compound	system	functional	remark	result
free-standing Hf0.5Zr0.5O2 slab (parent phase: polar orthorhombic Pca21, orientation: (111), cation layers: 5)	polar c axis, alternating Hf/Zr planes, 2 × (O → NH) per 45 Å² surface cell on each side	PBEsol on r2SCAN+rVV10 geometries	not checked against measurements	parent bulk phase energy with the monoclinic (P21/c) bulk set to zero 55.2 meV per cation
2×1-reconstructed clean Si(001)	reaction BCl3(g) → BCl2* + Cl* (dissociative adsorption; the two halves go to neighbouring atoms of two dimers in one row) at whichever two nearby dimer atoms give the lowest path (bare Si and bare Si), A = 2.36 nm² per surface cell	r2SCAN+rVV10	a state with two lone dangling bonds may have a lower, spin-polarized form	change in zero-point energy from the separated reactants to the product 0.04 eV
Ga in place of one Al atom in the top plane of the Al/Sc-terminated Al3Sc(111) surface	-	rev-vdW-DF2	-	z(Ga) − z(top atoms of clean surface) 0.03 Å; Ga displacement from the ideal lattice site 0.03 Å; nearest Ga–Al separation 2.86 Å; nearest Ga–Sc separation 2.88 Å; q_Bader(Ga) -0.71 e; maximal displacement magnitude among host atoms 0.03 Å
transition state of the gas-phase reaction Si(CH3)2(N(CH3)2)2 + cyclo[OSiH2OSiH2OSiH2] → Si(CH3)2(N(CH3)2)(OSiH2OSiH2OSiH2N(CH3)2)	singlet path; second reactant: a molecular model of a siloxane ring of three Si; surface modeled: silica	ωB97X-D3(BJ)	-	incipient Si–N bond distance 1.97 Å; BO_Mayer(Si–N) of the forming bond 0.61
brookite TiO2 with 2 Sr for Ti and 2 O vacancies in 8 formula units	most favorable arrangement found, no external stress	HSE06 on r2SCAN+rVV10 geometries	the same calculation in r2SCAN+rVV10 missed its lab check; the rutile cell is probably only metastable; the rutile cell is partly reconstructed; functionals give different forms of the rutile cell; the brookite cell is probably only metastable; the brookite cell is partly reconstructed; these methods wrongly put other TiO2 phases below rutile; the brookite cell's phonons weren't tested	relative phase energy E − E(rutile) -133.5 meV per formula unit
clean ruthenium (0001) surface	reaction FC6H4NH2 → C6H5FN* + H* (by N-H scission), A = 1.01 nm² per cell	r2SCAN+rVV10	-	N–H separation at the saddle point for the bond that breaks 1.45 Å; lower bound on the magnitude of the imaginary vibrational frequency at the transition state 1331 cm^-1
a-InGaZnO4 model prepared by cooling at 3 K/ps	O atom (bonded to 1 In, 2 Ga and 1 Zn; 3.48 Å from the defect) at interstitial H (charge +1; as a hydroxyl; nearest metals Zn at 2.4 Å, Zn at 2.4 Å, In at 2.5 Å, Ga at 2.6 Å and Ga at 2.9 Å)	r2SCAN meta-GGA	not checked against measurements; a learned potential made the glass; includes a lasting rearrangement of the glass; without the cell's charged background, about 0.2 eV higher per unit of positive charge; with the core hole its sign may differ	O 1s binding energy shift without final-state effects, relative to the O average in the defect-free film 0.14 eV; initial-state O 1s core-level shift (CLS) from the same atom's binding energy in the pristine structure 0.03 eV
amorphous oxide with a metal composition of In:Ga:Zn = 3:2:1	In atom (neighbours O at 2.01, 2.05, 2.10, 2.15, 2.40 and 2.63 Å; nearest metal Ga at 2.94 Å; 3.39 Å from the defect) at interstitial H (charge +1; as a hydroxyl; nearest metals Zn at 2.4 Å, Ga at 2.5 Å, In at 2.6 Å, In at 2.9 Å and Ga at 3.0 Å)	LAK ΔSCF on r2SCAN geometries	not checked against measurements; a learned potential made the glass; without the cell's charged background, about 0.2 eV higher per unit of positive charge	In 3d core-level shift (CLS) from the mean In binding energy in the pristine film 0.16 eV
an isolated pair of neutral Mg and Tl atoms	lowest electronic state found, relative to the separate atoms	scalar-relativistic CCSD(T)	not checked against measurements	energy relative to the separated atoms at R = 0.45 Å 2007.0 eV; energy relative to the separated atoms at R = 0.5 Å 1461.7 eV; energy relative to the separated atoms at R = 0.6 Å 817.2 eV; energy relative to the separated atoms at R = 0.7 Å 489.5 eV
an O vacancy near the interface of amorphous Al2O3 on β-Ga2O3(-201)	3.1 Å into the β-Ga2O3 from interface 2, at a site bonded to 3 Ga	HSE06 hybrid DFT	one site in one model; a metastable level; this method missed its lab check; includes rebonding	vertical level above valence band of β-Ga2O3 (charge +1 to +2) 1.50 eV; E_relax after vertical transition (+1 → +2) 2.10 eV; offset ΔQ of the potential energy minima in the configuration coordinate diagram, +2/+1 10.9 amu^½ Å
bare Cu(111)	N atom (bonded to 3 Si, and to Cu of the surface) of intact adsorbed trisilylamine, coverage 1.14 per nm²	r2SCAN on r2SCAN+rVV10 geometries	-	N Bader charge (ground state) -2.26 e; Bader charge of N with the core hole (hole charge included) -1.75 e; core-hole-induced increase in the adsorbate's Bader electron count (overestimates CT) 0.75
HF adsorbed on β-Si3N4(0001) with 6.0 F and 6.0 NH per nm²	coverage 0.67 per nm², intact	RPA+rSE@PBEsol//r2SCAN+rVV10	not checked against measurements	binding energy to the surface (negative if bound) -0.34 eV
anatase TiO2 co-doped with 1 In and 1 Sb on Ti sites per 8 formula units	most stable configuration found, fully relaxed cell, P1 symmetry	r2SCAN+rVV10	not checked against measurements	maximum atomic displacement of O relative to its ideal position 0.20 Å
gas-phase dissociative electron attachment e⁻ + SnF4(SMe2) → SnF3(SMe2) + F⁻	-	r2SCAN-D4//ωB97X-D3(BJ)	not checked against measurements	thermochemical threshold at 0 K 1.33 eV
α-cristobalite SiO2(101) slab bearing 4.9 single silanols (≡Si-OH) per square nanometer of surface	band of the bend of OH bonded to Si (mixed with the motion of the slab's own bonds; Si-O stretch of OH bonded to Si; the higher in wavenumber of 2 such; 3 modes per cell) at the reacting site before the step O-H* + Mo(NtBu)2(NMe2)2 → O-Mo(NtBu)2(NMe2)* + HNMe2, in-plane cell area of 1.6 nm²	rev-vdW-DF2	not checked against measurements	out-of-plane IR intensity per cell 27 km/mol
amorphous oxide with a metal composition of In:Ga:Zn = 1:3:6	O atom (neighbours Zn at 1.90 Å (which has 4 O), Zn at 1.94 Å (4 O), Zn at 1.99 Å (4 O), Zn at 2.27 Å (4 O); 2.21 Å from the defect) at an O vacancy (charge +1; the missing O was bonded to 1 Ga and 3 Zn; nearest metals Zn at 1.7 Å, Zn at 2.0 Å, Zn at 2.6 Å, Ga at 2.7 Å and Ga at 3.4 Å)	r2SCAN meta-GGA	a learned potential made the glass; this form is never the stable one in HSE06	s contribution to the local spin moment in the PAW sphere 0.008 electrons; p contribution to the atom's net spin in its projector augmented-wave (PAW) sphere 0.039 electrons